When OsSbTe (space group P2_1/c) is calculated with G₀W₀@r²SCAN (with r²SCAN's spin-orbit coupling added), the calculated Eg^dir (G0W0+SOC) is 1.48 eV and the calculated ΔEg (direct minus fundamental, SOC-corrected G0W0) is 0.22 eV.
When BiSe2 (space group C2/m) is calculated with G₀W₀@r²SCAN (with r²SCAN's spin-orbit coupling added), the calculated Eg^dir (G0W0+SOC) is 1.14 eV and the calculated ΔEg (direct minus fundamental, SOC-corrected G0W0) is 0.02 eV.
We ran G₀W₀@r²SCAN (with r²SCAN's spin-orbit coupling added) on SiNBr (space group Pbca) and found that its calculated Eg^dir (G0W0+SOC) is 6.92 eV and its calculated ΔEg (direct minus fundamental, SOC-corrected G0W0) is 0.00 eV.
When BeAl2SiN4 (space group Pc) is calculated with G₀W₀@r²SCAN, the calculated Eg^dir (G0W0+SOC) is 7.29 eV and the calculated ΔEg (direct minus fundamental, SOC-corrected G0W0) is 0.00 eV.
We ran G₀W₀@r²SCAN (with r²SCAN's spin-orbit coupling added) on Rb2YSbS4 (space group R-3m) and found that its calculated Eg^dir (G0W0+SOC) is 2.43 eV and its calculated ΔEg (direct minus fundamental, SOC-corrected G0W0) is 0.62 eV.
When 4H-AlN (space group P63mc) is calculated with G₀W₀@r²SCAN, the calculated Eg^dir (G0W0+SOC) is 6.32 eV and the calculated ΔEg (direct minus fundamental, SOC-corrected G0W0) is 0.21 eV.
When ordered In0.5Al0.5As (space group Pna2_1) is calculated with G₀W₀@r²SCAN (with r²SCAN's spin-orbit coupling added), the calculated Eg^dir (G0W0+SOC) is 1.75 eV and the calculated ΔEg (direct minus fundamental, SOC-corrected G0W0) is 0.00 eV.
We ran G₀W₀@r²SCAN (with r²SCAN's spin-orbit coupling added) on Rb2HgSnTe4 (space group I-42m) and found that its calculated Eg^dir (G0W0+SOC) is 1.80 eV and its calculated ΔEg (direct minus fundamental, SOC-corrected G0W0) is 0.41 eV.
We ran G₀W₀@r²SCAN on lithium metaborate (space group P4_12_12) and found that its calculated Eg^dir (G0W0+SOC) is 11.20 eV and its calculated ΔEg (direct minus fundamental, SOC-corrected G0W0) is 0.00 eV.
We ran G₀W₀@r²SCAN (with r²SCAN's spin-orbit coupling added) on WTeSe (space group Cm) and found that its calculated Eg^dir (G0W0+SOC) is 1.25 eV and its calculated ΔEg (direct minus fundamental, SOC-corrected G0W0) is 0.11 eV.
We ran G₀W₀@r²SCAN (with r²SCAN's spin-orbit coupling added) on Tl2HgSnTe4 (space group I-42m) and found that its calculated Eg^dir (G0W0+SOC) is 0.90 eV and its calculated ΔEg (direct minus fundamental, SOC-corrected G0W0) is 0.34 eV.
We ran G₀W₀@r²SCAN (with r²SCAN's spin-orbit coupling added) on YBiO4 (space group P2/c) and found that its calculated Eg^dir (G0W0+SOC) is 2.34 eV and its calculated ΔEg (direct minus fundamental, SOC-corrected G0W0) is 0.06 eV.
When bismuth selenide (space group C2/m) is calculated with G₀W₀@r²SCAN (with r²SCAN's spin-orbit coupling added), the calculated Eg^dir (G0W0+SOC) is 1.06 eV and the calculated ΔEg (direct minus fundamental, SOC-corrected G0W0) is 0.07 eV.
When NaSbTe2 (space group R-3m) is calculated with G₀W₀@r²SCAN (with r²SCAN's spin-orbit coupling added), the calculated Eg^dir (G0W0+SOC) is 1.29 eV and the calculated ΔEg (direct minus fundamental, SOC-corrected G0W0) is 0.19 eV.
We ran G₀W₀@r²SCAN (with r²SCAN's spin-orbit coupling added) on BiAlO3 (space group P-1) and found that its calculated Eg^dir (G0W0+SOC) is 4.17 eV and its calculated ΔEg (direct minus fundamental, SOC-corrected G0W0) is 0.05 eV.
We ran G₀W₀@r²SCAN (with r²SCAN's spin-orbit coupling added) on Ca3PtAs2 (space group Pnma) and found that its calculated Eg^dir (G0W0+SOC) is 0.51 eV and its calculated ΔEg (direct minus fundamental, SOC-corrected G0W0) is 0.03 eV.
We ran G₀W₀@r²SCAN (with r²SCAN's spin-orbit coupling added) on Cs2HgSnTe4 (space group I-42m) and found that its calculated Eg^dir (G0W0+SOC) is 2.08 eV and its calculated ΔEg (direct minus fundamental, SOC-corrected G0W0) is 0.59 eV.
When ZrSnS3 (space group Pnma) is calculated with G₀W₀@r²SCAN (with r²SCAN's spin-orbit coupling added), the calculated Eg^dir (G0W0+SOC) is 1.99 eV and the calculated ΔEg (direct minus fundamental, SOC-corrected G0W0) is 0.00 eV.
We ran G₀W₀@r²SCAN (with r²SCAN's spin-orbit coupling added) on SbTeI (space group P3m1) and found that its calculated Eg^dir (G0W0+SOC) is 0.91 eV and its calculated ΔEg (direct minus fundamental, SOC-corrected G0W0) is 0.00 eV.
When AgSbF8 (space group P-1) is calculated with G₀W₀@r²SCAN (with r²SCAN's spin-orbit coupling added), the calculated Eg^dir (G0W0+SOC) is 4.33 eV and the calculated ΔEg (direct minus fundamental, SOC-corrected G0W0) is 0.00 eV.
When Li(CF4)2(PF6) (space group R3) is calculated with G₀W₀@r²SCAN, the calculated Eg^dir (G0W0+SOC) is 13.87 eV and the calculated ΔEg (direct minus fundamental, SOC-corrected G0W0) is 0.00 eV.
When AsSe2 (space group C2) is calculated with G₀W₀@r²SCAN (with r²SCAN's spin-orbit coupling added), the calculated Eg^dir (G0W0+SOC) is 1.95 eV and the calculated ΔEg (direct minus fundamental, SOC-corrected G0W0) is 0.10 eV.
We ran G₀W₀@r²SCAN (with r²SCAN's spin-orbit coupling added) on ordered Hg0.25Cd0.75Te (space group Pmn2_1) and found that its calculated Eg^dir (G0W0+SOC) is 1.06 eV and its calculated ΔEg (direct minus fundamental, SOC-corrected G0W0) is 0.00 eV.
When BaTeSe2 (space group P-421m) is calculated with G₀W₀@r²SCAN (with r²SCAN's spin-orbit coupling added), the calculated Eg^dir (G0W0+SOC) is 2.06 eV and the calculated ΔEg (direct minus fundamental, SOC-corrected G0W0) is 0.00 eV.
When Sr2Bi2O7 (space group Imma) is calculated with G₀W₀@r²SCAN (with r²SCAN's spin-orbit coupling added), the calculated Eg^dir (G0W0+SOC) is 2.18 eV and the calculated ΔEg (direct minus fundamental, SOC-corrected G0W0) is 0.17 eV.